First-principles data

1. bare rutile-phase TiO2(110) slab, etch step SOCl2(g) → Cl (on 1 Ti) + SOCl (on 1 O and 1 Ti) (SOCl2 breaking its S-Cl bond), 1.15 nm² slab cell: RPBE//r2SCAN+rVV10 (remark: not checked against measurements; sensitive to the slab's thickness) adsorption energy of the unreacted molecule (negative = exothermic) 0.28 eV, ΔE from the separated reactants to the product -0.41 eV
2. adsorbate-free Si(100) reconstructed p(2×2) with buckled dimers, reaction Ti(NMe2)4 → Ti(NMe2)3* + NMe2* (dissociative adsorption), in-plane supercell area 1.18 nm²: HSE06-D3(BJ)//r2SCAN+rVV10 (remark: not checked against measurements) precursor-state adsorption energy before reaction (negative = bound) -3.56 eV, ΔE_rxn from the separated reactants to the product -4.07 eV, E_rxn at the most stable site found (product vs. separated reactants) -4.12 eV
3. Si0.5Ge0.5(100) (2×1) reconstruction with one H on each atom of the dimers, etch step (*Ge)2(*GeH)SiH + HF(g) → (*Ge)2SiHF + *GeH2 (HF breaking the Si-Ge dimer bond), 1.22 nm² cell, Si site starting with one 1.49 Å bond to H and 2.38, 2.39 and 2.44 Å bonds to Ge: HSE06-D3(BJ)//r2SCAN+rVV10 (remark: not checked against measurements; one random arrangement of the alloy) adsorption energy of the unreacted molecule (negative = exothermic) -0.19 eV, ΔE from the separated reactants to the product -0.99 eV
4. β-Si3N4(0001) bearing 6.0 NH2 groups and 6.0 NH groups per nm², reaction N-H* + SiMe3Cl → N-SiMe2Cl* + CH4 (first ligand exchange), in-plane supercell area 1.50 nm²: r2SCAN+rVV10 (remark: not checked against measurements) precursor-state adsorption energy before reaction (negative = bound) -0.44 eV, energy of reaction between isolated reactants and isolated products -1.06 eV, reaction energy from separated reactants to adsorbed products, before desorption -1.22 eV, E_des of the gaseous product 0.16 eV
5. hydroxylated low-cristobalite SiO2(101) with 4.9 non-geminal silanols per nm², etch step (*CH2)2(*O)SiF + HF(g) → (*CH2)(*O)SiF2 + *CH3 (HF breaking the Si-C back bond; CH2 in place of two of the site's O neighbours), 1.63 nm² slab cell: RPBE//r2SCAN+rVV10 (remark: not checked against measurements) adsorption energy of the unreacted molecule (negative = exothermic) -0.36 eV, ΔE from the separated reactants to the product -0.28 eV
6. bare Ni(111), reaction MoO2Cl2 → MoO2Cl* + Cl* (dissociative adsorption), 0.83 nm² cell: r2SCAN+rVV10 (remark: not checked against measurements; a more strongly bound state lies off this path) precursor-state adsorption energy before reaction (negative = bound) -2.29 eV
7. OH-terminated α-Al2O3(0001) with a bridging-OH coverage of 15.3 per nm², reaction O-H* + Hf(MeCp)2Me(OMe) → O-Hf(MeCp)2(OMe)* + CH4 (first ligand exchange), in-plane supercell area 1.37 nm²: r2SCAN+rVV10 (remark: not checked against measurements) precursor-state adsorption energy before reaction (negative = bound) -0.98 eV, energy of reaction between isolated reactants and isolated products -1.21 eV, best-site reaction energy including product desorption, from separated reactants to separated products (best of the sites found) -1.95 eV, reaction energy from separated reactants to adsorbed products, before desorption -1.45 eV, E_des of the gaseous product 0.24 eV
8. clean Cu(111), etch step HF(g) → F (on 3 Cu) + H (on 3 Cu) (HF breaking its H-F bond), 0.88 nm² slab cell: RPBE//r2SCAN+rVV10 (remark: not checked against measurements) adsorption energy of the unreacted molecule (negative = exothermic) 0.01 eV, ΔE from the separated reactants to the product 0.22 eV
9. Si(001)-2×1 with H background coverage around the reaction site and one Ga atom just beneath that site, reaction Ge2H6(g) → GeH3* + GeH3* (dissociative adsorption) at the two atoms of one dimer (bare Si and bare Si), in-plane supercell area 2.36 nm²: r2SCAN+rVV10 (remark: not checked against measurements) precursor-state adsorption energy before reaction (negative = bound) -0.46 eV, E_rxn at the most stable site found (product vs. separated reactants) -1.92 eV
10. otherwise H-terminated 4H-SiC(0001) with bilayer steps, reaction NH3(g) → NH2* + H* (dissociative adsorption; NH2 goes to the Si atom and H to the C atom) at an atom of a step's edge and a top atom bonded to it (bare C and bare Si), in-plane supercell area 2.62 nm²: ωB97M-V//r2SCAN+rVV10 (remark: not checked against measurements) precursor-state adsorption energy before reaction (negative = bound) -1.90 eV, ΔE_rxn from the separated reactants to the product -3.64 eV
11. GaN(0001) surface with spectator H adatoms away from the reaction site, reaction H2(g) + C2H5* → H* + C2H6(g) (exchange with a surface group; the molecule's H atom bonds to the surface group's C atom, and the rest of the molecule stays on the surface) at a surface Ga atom, H adatoms at 0.75 per surface atom, one of them on an adjacent Ga, 1.05 nm² cell: rev-vdW-DF2//r2SCAN+rVV10 (remark: not checked against measurements) precursor-state adsorption energy before reaction (negative = bound) -0.17 eV, energy of reaction between isolated reactants and isolated products -0.09 eV, reaction energy from separated reactants to adsorbed products, before desorption -0.45 eV, E_des of the gaseous product 0.36 eV
12. amorphous HfOF2, ligand transfer F* + AlCl(CH3)2 → CH3* + AlFCl(CH3), which hands CH3 to a top Hf atom (originally bonded to 6 F), 1.39 nm² cell: rev-vdW-DF2//r2SCAN+rVV10 (remark: not checked against measurements; one site of one small amorphous model) adsorption energy of the unreacted molecule (negative = exothermic) -1.64 eV, E_rxn, isolated reactants to isolated products 0.42 eV, reaction energy from the separated reactants to the adsorbed products, before desorption -1.74 eV, desorption energy (E_des) of the gas-phase product 2.16 eV
13. clean Ge(001)-(2×1) surface, reaction Ge2H6(g) → Ge2H5* + H* (dissociative adsorption) at neighbouring atoms of two dimers in one row (bare Ge and bare Ge), in-plane supercell area 2.56 nm²: HSE06-D3(BJ)//r2SCAN+rVV10 (remark: not checked against measurements) precursor-state adsorption energy before reaction (negative = bound) -0.79 eV, ΔE_rxn from the separated reactants to the product -1.80 eV
14. HfF4(100) with a single HfF4 unit added, ligand transfer F* + AlCl(CH3)2 → Cl* + AlF(CH3)2, which hands Cl to the added Hf atom (originally bonded to 6 F), 1.52 nm² slab cell: ωB97M-V//r2SCAN+rVV10 (remark: not checked against measurements) adsorption energy of the unreacted molecule (negative = exothermic) -1.69 eV, E_rxn, isolated reactants to isolated products 0.03 eV, reaction energy from the separated reactants to the adsorbed products, before desorption -1.90 eV, desorption energy (E_des) of the gas-phase product 1.94 eV
15. InP(001) 2×2 surface under H coverage, reaction Ga(C2H5)3(g) + H* → Ga(C2H5)2* + C2H6(g) (exchange with a surface group; the molecule's C atom bonds to the surface group's H atom, and the rest of the molecule stays on the surface) at a surface P atom, one hydrogen bonded to each dimer, in-plane cell area 1.39 nm²: RPBE//r2SCAN+rVV10 (remark: not checked against measurements) precursor-state adsorption energy before reaction (negative = bound) 0.19 eV, energy of reaction between isolated reactants and isolated products -1.03 eV, reaction energy from separated reactants to adsorbed products, before desorption -0.34 eV
16. monoclinic HfO2(001) ALD starting surface with 7.6 bridging hydroxyls (OH) per nm², reaction O-H* + Si2Cl6 → O-Si(SiCl3)Cl2* + HCl (first ligand exchange; SiCl3 = trichlorosilyl), in-plane supercell area 1.06 nm²: ωB97M-V//r2SCAN+rVV10 (remark: not checked against measurements) precursor-state adsorption energy before reaction (negative = bound) -2.40 eV, best-site reaction energy including product desorption, from separated reactants to separated products (best of the sites found) -2.13 eV
17. fluorinated β-Ga2O3 (010) surface with an F coverage of 11.6 nm⁻², ligand transfer F* + Hhfac → hfac* + HF, which hands hfac to a top Ga atom (originally bonded to 3 F and 2 O), 1.37 nm² slab cell: r2SCAN+rVV10 (remark: not checked against measurements; the surface is metastable, as it has a lower form) adsorption energy of the unreacted molecule (negative = exothermic) -1.50 eV, E_rxn, isolated reactants to isolated products -0.56 eV, reaction energy from the separated reactants to the adsorbed products, before desorption -1.49 eV, desorption energy (E_des) of the gas-phase product 0.93 eV, ΔE_rxn (separated reactants → separated products, lowest-energy surface configuration found) -0.73 eV
18. bare monoclinic ZrO2(-111), ligand transfer O* + SF4 → O-SF3* + F*, which hands F to a top Zr atom (originally bonded to 6 O), 1.33 nm² cell: HSE06-D3(BJ)//r2SCAN+rVV10 (remark: not checked against measurements) adsorption energy of the unreacted molecule (negative = exothermic) -0.77 eV, ΔE from the separated reactants to the product -1.86 eV, reaction energy ΔE = E(product) − E(separated reactants), most favorable site found -1.94 eV